DFT results

r²SCAN gives the calcium-vacancy pair (Ca_Al–V_O) in sapphire (Al2O3) (net charge +1 e) (remark: such values missed their lab check) an initial-state O 1s core-level binding energy shift relative to the pristine crystal for an atom 2.8 Å from the defect center of 0.67 eV, an initial-state O 1s core-level binding energy shift relative to the pristine crystal for an atom 3.0 Å from the defect center of 0.70 eV, an initial-state O 1s core-level binding-energy shift relative to the perfect crystal (single atom 3.1 Å from the defect center, lower value of the 2 inequivalent sites at that distance) of -0.46 eV, a mean O 1s BE shift vs. defect-free bulk in the initial-state approximation (2 atoms 3.1 Å from the defect centre, higher-valued of 2 groups at this distance) of 1.00 eV and an initial-state O 1s core-level binding energy shift relative to the pristine crystal for an atom 4.3 Å from the defect center of 0.80 eV.
r²SCAN+rVV10 gives N adsorbed on free-standing single-layer GaS a favoured charge state q for EF in the middle of the gap of 0.00 e.
rev-vdW-DF2 predicts that the band of the rock of CH3 bonded to N (mixed with the antisymmetric N-C stretch of CH3 bonded to N; the 3rd highest in wavenumber of 4 such; one mode per cell) at the reacting site after the step SiMe3(NMe2) → SiMe3* + NMe2* on bare hexagonal La2O3(0001) (1.2 nm² cell) (remark: not checked against measurements; the product may have lower forms) has an IIR per cell (E ⊥ surface) of 0.0 km/mol.
B2GP-PLYP-D3(BJ)//ωB97X-D3(BJ) predicts that the gas-phase dissociative ionization e⁻ + Ge(dmae)2 → Ge(dmae) + dmae⁺ (rearranged) + 2 e⁻ (dmae: 2-dimethylaminoethoxo) (remark: not checked against measurements) has a reaction threshold energy from thermochemistry at 0 K of 8.81 eV.
PBEsol on rescaled r²SCAN geometries predicts that helium in an interstitial position in WSi2 [I4/mmm] (most favorable site, He coordination: 4 Si, reference state: He(g)) (remark: not checked against measurements) has a solution energy without ZPE correction of 5.38 eV and an energy of solution corrected for zero-point vibrations using r2SCAN frequencies of 5.53 eV.
RPBE//rev-vdW-DF2 gives the surface reaction MoBr4* + H* → MoBr3* + HBr* on the Si-terminated Mo5Si3(110) surface (remark: this method puts whole depositions too far uphill) a reaction energy with each species adsorbed separately of -0.15 eV.
LAK on r²SCAN geometries predicts that a Ga atom (bonded to 5 O; 3.16 Å from the defect) at interstitial H (charge -1; as H on metal; nearest metals Zn at 1.6 Å, Zn at 1.7 Å, Ga at 3.2 Å, Ga at 3.2 Å and Ga at 3.5 Å) in amorphous Ga-Zn oxide (Ga:Zn = 1:1) (remark: such values missed their lab check; a learned potential made the glass; usually not the lowest form at this charge; includes a lasting rearrangement of the glass) has a ⁷¹Ga quadrupole coupling constant (C_Q) of 20.9 MHz.
HSE06 on r²SCAN geometries predicts that an O atom (bonded to 3 In; 3.71 Å from the defect) at interstitial H (charge -1; as a hydroxyl; nearest metals In at 2.4 Å, In at 2.6 Å, In at 2.6 Å, In at 2.9 Å and In at 2.9 Å) in amorphous form of In2O3 (remark: such values missed their lab check; a learned potential made the glass; it may ionize in a larger cell; metals trap two of the electrons, and in HSE06 such forms are almost never as stable as charge +1; includes a lasting rearrangement of the glass) has an oxygen-17 quadrupolar coupling C_Q of 5.62 MHz.
r²SCAN+rVV10 predicts that the reaction P-O + CH3OH → P-OCH3 + H-O of one molecule with one P-O bond in BPSG with an atomic ratio B:P:Si = 3:2:14 (modeled as Si28B6P4O75) (one representative bond, r = 1.59 Å, attacked atom P (neighbors O ×4), leaving atom O (neighbors P ×1, Si ×1, bond angle 129°)) (remark: not checked against measurements; the glass is a bond-switching model) has a pre-reaction complex (PRC) formation energy from the free gas molecule and the empty glass host of 0.02 eV.
PBE0-D3(BJ) on r²SCAN+rVV10 geometries predicts that one Kr atom in hydrogenated amorphous silicon, with 10% H (modelled as H12Si108) (at one cell's lowest site, centred 2.83 Å from the nearest atom of the undisturbed glass, closest contact Kr to Si 3.01 Å) (remark: not checked against measurements; a learned potential made the glass) has an energy of solution from the gas phase (negative if energetically favourable) of 0.68 eV.
LAK ΔSCF on r²SCAN geometries predicts that an O atom (bonded to 3 Hf at 2.04 to 2.13 Å; 2.6 Å from the defect's centre; 3.8 Å into the monoclinic HfO2(010) from the electrode's outer plane) at interstitial H (1.6 Å into the monoclinic HfO2(010) from the electrode's outer plane) in a stack of monoclinic HfO2(010) film with Mo(110) top and bottom electrodes and 5.6 × 10¹⁴ cm⁻² of extra oxygen (remark: atoms' shifts narrowly missed their lab check; one small model of the interface; the oxide's binding energies are probably too high) has an O 1s XPS peak position in binding energy (EF = 0, calibrated to one measured peak) of 530.59 eV.
r²SCAN predicts that the gold-gallium pair (Au_Si–Ga_Si) in diamond cubic Si (most stable geometry for each charge state) has a relaxation volume (charge state -1, electron reservoir at the VBM) of 6.0 Å^3, a relaxation volume for q = -1, EF at the CBM of 8.8 Å^3, a biaxial strain coefficient of the defect formation energy ((001) plane, tensile positive), lowest value over all orientations, charge state -1, Fermi energy at the valence-band edge of -93 meV/%, a largest (most positive) strain derivative of the formation energy among defect orientations, (001) biaxial tension, charge state -1, Fermi level at the valence band maximum of -22 meV/%, a lowest slope of formation energy vs. tensile strain among defect orientations, uniaxial stress along [110], charge -1, Fermi level at the valence band maximum of -118 meV/% and a strain coefficient of the formation energy (tension positive) for uniaxial loading along [110] with free lateral relaxation, most positive over orientations, charge -1, Fermi level at EV of 31 meV/%.
r²SCAN on HSE06 geometries gives an osmium substitutional on silicon in 4H-SiC (4H polytype, charge +1, spin 1/2, on the quasi-cubic site of Si, about Cs symmetry, nucleus: Os with 4 C at 1.95 to 1.98 Å, part of the defect and with the most spin) (remark: transition-metal guests' couplings missed their lab check; the orbital term is left out, and may be large; the isotropic part lacks core polarization; in a test radical the isotropic part was over 25% off the all-electron value) an Os-189 anisotropic HFCC b (A∥ = a + 2b) of -54.8 MHz.
r²SCAN+rVV10 gives the etch step (*Ge)SiHCl2 + HF(g) → *GeH + SiHCl2F(g) (HF breaking the last Si-Ge back bond) on Ge(111), with one H on each top Ge atom (1.25 nm² cell) a d(Ge–H) of the new bond in the product of 1.54 angstrom.
HSE06 on r²SCAN geometries gives an In atom (bonded to 4 O and 1 H; to 5 O without the defect; 1.67 Å from the defect) at an O vacancy holding one H (charge -1; as H on metal; the missing O was bonded to 3 In and 1 Zn; nearest metals In at 1.7 Å, Zn at 1.7 Å, In at 2.1 Å, In at 2.5 Å and Ga at 3.6 Å) in amorphous form of InGaZnO4 (remark: such values missed their lab check, which had only other elements; a learned potential made the glass; it may ionize in a larger cell; metals trap two of the electrons, and in HSE06 such forms are almost never as stable as charge +1) a quadrupole coupling constant C_Q of ¹¹⁵In of -199 MHz.
HISS gives a Si dangling bond backed by two C and one O near the interface of SiO2 on the (001) face of 3C-SiC (0.8 Å into the 3C-SiC from interface 2) (remark: one site in one model; the same calculation in HSE06 failed its lab check) a transition level above valence band of 3C-SiC (+1/0) of 2.10 eV.